First-principles data

Si(100)-(2×1), with one H on each dimer atom, carrying the product of MoO2Br2 → MoOBr2(H)* + O* (with what it took from the surface in brackets), reaction MoHOBr2* + H2 → MoH2Br2(OH)*, 1.18 nm² supercell, gas pressure 10 Pa; transition-state theory on HSE06-D3(BJ)//r2SCAN+rVV10 (remark: not checked against measurements; a higher saddle may lie on the way; the product can fall back, so it assumes a further step that takes 1 s; with estimated vibrations); log10 of the net rate per site in s⁻¹, ignoring competing reactions (150 °C): -17.0; log10 of the net rate per site in s⁻¹, ignoring competing reactions (250 °C): -16.0; log10 of the net rate per site in s⁻¹, ignoring competing reactions (350 °C): -15.3; log10 of the net rate per site in s⁻¹, ignoring competing reactions (450 °C): -14.8
SiH2N(CH3)2 on tetragonal MoSi2(112) with Si termination; optB88-vdW//rev-vdW-DF2 (remark: the same calculation in rev-vdW-DF2 missed its lab check); formation energy (against CH4(g), NH3(g), SiH4(g) and H2(g)): -0.09 eV
W(CO)3 on tetragonal WSi2(112) with Si termination; r2SCAN+rVV10//rev-vdW-DF2 (remark: the same calculation in rev-vdW-DF2 missed its lab check); formation energy (against W(s), CH4(g), H2O(g) and H2(g)): 4.70 eV
wurtzite ZnO with 50% Mg on the cation sublattice, (0001) film, εxx = εyy = -1%, single SQS cell (Zn24Mg24O48), lowest unconstrained switching pathway found, 48 f.u. switched; r2SCAN+rVV10 (remark: not checked against measurements); switching barrier: 62.0 meV per formula unit
reaction CH2F2(g) + e⁻ → CHF2(g) + H⁻(g); B2GP-PLYP-D3(BJ)//ωB97X-D3(BJ) (remark: not checked against measurements); thermochemical threshold energy at 0 K: 3.70 eV
clean (-111) face of HfO2 in the monoclinic phase, Si atom (in SiH3; bonded to 3 H, and to O of the surface) of reacted Si2H6 (split into SiH3 (on O) and SiH3 (on Hf)), adsorption density 0.76 nm⁻²; PBEsol ΔSCF on r2SCAN+rVV10 geometries (remark: its lab check passed, but had no case like this; other products may be lower); core-level Si 2p3/2 binding energy (from the vacuum level of the adsorbate-free surface, calibrated to one measured line): 106.83 eV
tetragonal CaCo2Si2 in I4/mmm, No. 139; r2SCAN (remark: not checked against measurements); share of the projected density of states at the Fermi level (Ca s orbitals): 2 %; share of the projected density of states at the Fermi level (Ca p orbitals): 1 %; share of the projected density of states at the Fermi level (Ca d orbitals): 6 %; share of the projected density of states at the Fermi level (Co s orbitals): 2 %; share of the projected density of states at the Fermi level (Co p orbitals): 4 %; share of the projected density of states at the Fermi level (Co d orbitals): 50 %
gas-phase reaction AlH(CH3)Cl → Al(CH3) + HCl; CCSD(T)//PBE0-D3(BJ) (remark: the same calculation in ωB97M-V missed its lab check on main-group barriers); activation enthalpy at 298 K (one step): 298.7 kJ/mol
cubic Mo3Al(210) surface in Pm-3n, No. 223, outer planes as cut: Mo/Al/Mo/AlMo4 at depths of 0.0/0.6/1.1/1.7 Å; rev-vdW-DF2 (remark: not checked against measurements); work function: 4.15 eV
gaseous Ir(acac)(chd), name: (acetylacetonato)(1,3-cyclohexadiene)iridium; ωB97X-D3(BJ); Hirshfeld charge on the Ir atom: 0.17 e; Hirshfeld charge on the acetylacetonato ligand: -0.16 e; Hirshfeld charge on the 1,3-cyclohexadiene ligand: -0.02 e
zinc-blende Si0.5Ge0.5, germanium–silicon divacancy, C1-like S = 1/2 center in charge state -1 in the ordered alloy; PBEsol on HSE06 geometries (remark: the ground state is unsure; sensitive to the k-mesh); net spin on all the Ge atoms: 0.55 electrons; net spin on all the Si atoms: 0.45 electrons
amorphous InGaZnO4 of low density (4.75 g/cm³), Ga atom (bonded to 4 O at 1.83 to 1.86 Å), defect-free, quenched sample 3; r2SCAN (remark: such values missed their lab check; a learned potential made the glass); quadrupole coupling C_Q of ⁷¹Ga: 15.7 MHz; field-gradient asymmetry η: 0.65
polar orthorhombic (Pca21) ZrO2 with Bi on 6.25% of the cation sites and compensating vacancies on 1.56% of the O sites, stress-free, Zr30Bi2O63 SQS supercell, one configuration; r2SCAN+rVV10; density: 6.275 g/cm³; effective polar phonon frequency: 297 cm-1
cubic Cu in Fm-3m, No. 225, freestanding [111]-oriented nanowire, 1.27 nm in diameter,, 69 atoms per unit cell; PBEsol on rescaled r2SCAN geometries (remark: this method missed its lab check on elements' work functions); work function: 4.41 eV
dissociation of adsorbed I2 into 2 I adatoms on the Si-terminated TaSi2(10-12) surface; RPBE//rev-vdW-DF2 (remark: not checked against measurements; the surface itself rearranges); reaction energy (each species adsorbed separately): -1.78 eV
shorted metal-ferroelectric-metal structure of Pca2_1 ZrO2(111) with N-terminated MoN(0001) as top and bottom electrodes, sharp-interface monodomain model, 6 cation planes, MoN (NiAs prototype) strained to the film's in-plane cell, cubic fluorite reference for P; r2SCAN+rVV10 (remark: not checked against measurements); lower principal strain of the electrode to fit the film (positive if tensile): -5.0 %; higher principal strain of the electrode to fit the film (positive if tensile): -2.5 %
amorphous Ga2O3, O atom (neighbours Ga at 1.89 Å (which has 5 O), Ga at 2.05 Å (5 O), Ga at 2.07 Å (4 O), Ga at 2.16 Å (5 O); 3.45 Å from the defect) at an O vacancy (charge +2; the missing O was bonded to 3 Ga; nearest metals Ga at 2.4 Å, Ga at 2.5 Å, Ga at 2.6 Å, Ga at 3.5 Å and Ga at 3.5 Å), broadening width 1 eV, energies corrected to reproduce the experimental peak in ZnO; r2SCAN with a full core hole (remark: such values missed their lab check; a learned potential made the glass; includes a lasting rearrangement of the glass); onset of the O K-edge absorption (where the cross-section reaches 0.25 Mb): 532.20 eV; centroid of the O K-edge absorption (over 528 to 548 eV): 538.92 eV; peak energy of the O K-edge absorption (1st of 3 peaks): 534.1 eV; peak energy of the O K-edge absorption (2nd of 3 peaks): 537.3 eV; peak energy of the O K-edge absorption (3rd of 3 peaks): 540.9 eV
gas-phase oxidative insertion of Rh(Me-amd)(CO) into H2O to form RhH(Me-amd)(OH)(CO), Me-amd: N,N'-dimethylacetamidinate; ωB97X-D3(BJ); Hirshfeld charge on the Rh in the product: 0.43 e
gaseous BCl3(thf), name: trichloro(tetrahydrofuran)boron; binary-encounter-Bethe (BEB) theory on Hartree-Fock orbitals with an ωB97M-V threshold (remark: not checked against measurements); peak total electron-impact ionization cross section: 21.6 Å²; electron energy at the peak of the ionization cross section: 76 eV
displacement of 2 H2O from aqueous [Fe(H2O)6]³⁺ by one C3H5O3⁻ anion to form [Fe(C3H5O3)(H2O)4]²⁺, ligand, in any protonation state: L-lactate; PBE0-D3(BJ)/SMD//B3LYP-D4 with no outer waters (remark: the same calculation in ωB97M-V/SMD missed its lab check; the method's mean absolute error on like measurements is 8.8 log units); log10 of the binding constant at 25 °C: 15.6
Si-doped monoclinic HfO2 (P21/c) with 6.25% of cation sites substituted, stress-free, Hf30Si2O64 SQS supercell, one configuration; r2SCAN+rVV10 (remark: not checked against measurements); mean optical permittivity: 4.48
amorphous 1:3:2 indium-gallium-zinc oxide, Zn atom (bonded to 5 O; 3.72 Å from the defect) at interstitial H (charge -1; as H on metal; nearest metals Zn at 1.6 Å, Ga at 1.8 Å, Zn at 2.8 Å, Zn at 2.9 Å and Ga at 2.9 Å); HSE06 on r2SCAN geometries (remark: such values missed their lab check; a learned potential made the glass; usually not the lowest form at this charge); quadrupole coupling C_Q of ⁶⁷Zn: -9.6 MHz
Mg on Sn's site in free-standing monolayer 1T-SnS2; r2SCAN+rVV10+SOC (remark: such values missed their lab check); transition level above valence band (0/-2): 1.41 eV; transition level below conduction band (0/-2): 0.55 eV; transition level relative to the vacuum level (0/-2): -5.70 eV
w-Zn0.67Mg0.33O containing uncompensated V_O at 4.17% of the O sites, stress-free, Zn32Mg16O46 SQS supercell, one configuration; r2SCAN+rVV10 (remark: not checked against measurements); electromechanical coupling kt²: 12.8 %